[HSE12+SOC] LiNaSe2Zn(010) surface (C2/m, monoclinic), 4.0 Å thin film: theoretical electronic band gap = 3.61 eV
[r2SCAN+rVV10+SOC] NTi4 (Cmmm, orthorhombic): volume = 14.5 Å³/atom